Computed values

Compound, Symmetry, Method, Result
Sc4Ir7Si6, Im-3m, r2SCAN, absorptive part of the interband relative permittivity at 3 eV 21; absorptive part of the interband relative permittivity at 5 eV 11
C12H11N3OS, P-1, r2SCAN+rVV10 shifted to the HSE06 gap, "refractive index n for 589 nm light polarised at 50° to the c axis 1.65; n (λ = 589 nm, E at 48° to a) 2.02; principal refractive index at 589 nm (41° from b) 2.55"
BiMg2ZrO6, R3, r2SCAN, width of the fully spin-polarized energy window below the VBM 1.36 eV; opposite-spin conduction band edge above the CBM 3.77 eV
Mg14ZnGa, P-6m2, r2SCAN, zinc 3d occupation number per atom 10; mean energy of the filled zinc 3d states measured from the Fermi level -7.40 eV; gallium 4s occupation number per atom 1.8; mean energy of the filled gallium 4s states measured from the Fermi level -6.08 eV; gallium 4p occupation number per atom 3.6; mean energy of the filled gallium 4p states measured from the Fermi level -2.65 eV
Ba1 N4 Zr3, P63/mmc, r2SCAN, heat of formation -1.68 eV/atom
Cr1 Gd1 O1 Se2, C2/m, HSE06, calculated Eg^dir 1.09 eV
Tl2AgCuCl6, I4/mmm, r2SCAN+rVV10, heat of formation -0.94 eV/atom
Ba2GeO4, P21/c, r2SCAN, heat of formation -2.66 eV/atom
F5 In1 Sr1, C2/c, HSE06, calculated Eg^dir 7.40 eV; calculated electronic band gap Eg with SOC included 7.34 eV
Ca2MgPt3Ge4, P-4m2, r2SCAN, average volume per atom 19.2 Å³ per atom
Ag4 Al7, Cm, r2SCAN, free-carrier plasma frequency 7.18 eV; rms Fermi velocity ⟨v_F²⟩^(1/2) 10.4 ×10⁵ m/s; ρ0λ product 10.4 ×10⁻¹⁶ Ω m²; lowest plasma frequency ωp 6.49 eV; highest plasma frequency ωp in any direction 7.90 eV; ρλ product along the best axis 8.82 ×10⁻¹⁶ Ω m²
cerium(III) thioborate, Pna21, r2SCAN, ρ 3.95 g/cm3
Ga1 Ni14 W1, P4/mmm, r2SCAN, tungsten 5d occupation number per atom 5.0; mean energy of the filled tungsten 5d states measured from the Fermi level -3.79 eV; nickel 3d occupation number per atom 8.8; mean energy of the filled nickel 3d states measured from the Fermi level -2.24 eV; gallium 4s occupation number per atom 1.3; mean energy of the filled gallium 4s states measured from the Fermi level -8.08 eV
Rh5 V1 Zn2, I4/mmm, r2SCAN, real part of the dielectric function at 633 nm -11; ε2 at 633 nm 43
Ag7 Mg2 Sb2 Zn1, Cmmm, r2SCAN, small-sphere absorption in water over the 400–700 nm range 17 μm²/μm³; small-sphere absorption in water over the 700–1350 nm range 5.0 μm²/μm³
Pd5Se2, C2/c, r2SCAN, elastic tensor component C46 3.4 GPa